Computed values

YZn2Ga2 (space group I4/mmm), (100) surface, 8.1 Å film
functional: r2SCAN+D3(BJ)-ATM
remark: doubtful: the cells may differ in a second way, such as a distortion that only some of them made, so their differences needn't come from the stated change
surface energy: 1.26 J/m²